First-principles data

1. ordered Cd0.2Zn0.8S0.8Se0.2 (R3m): HISS calculated band gap 2.23 eV
2. zirconium zinc gallium germanide Zr3ZnGa3Ge2 (P-62m): hybrid DFT (HSE06) calculated band gap 0.00 eV
3. Mg6TeS5 (Cm): DFT (PBEsol) calculated band gap 2.52 eV
4. scheelite-type SrMoO4 (I41/a): evGW0@r2SCAN calculated band gap 6.37 eV
5. RhCd2 (P4/mmm): PBEsol+DMFT calculated band gap 0.00 eV
6. ordered Mg0.25Cd0.75O (P-43m): hybrid DFT (HSE06) calculated band gap 1.85 eV
7. La6BiPSe4 (C2/m): hybrid DFT (HSE06) calculated band gap 0.00 eV
8. ordered Ga0.5Al0.5BP2 (Pm): DFT (PBEsol) calculated band gap 0.31 eV